When Sn$_{3}$SiO$_{8}$ (P$\bar{4}$m2) is calculated with PBEsol (remark: doubtful), the reciprocal of the direction-averaged inverse hole effective mass is 3.413 m0.